First-principles data

At the PBEsol+DMFT level, monoclinic F6HPd [C2/m] shows a largest local d moment surviving at long times in the paramagnet of 0.585 μ_B and a maximum short-time (τ = 0) d-shell moment of 1.328 μ_B.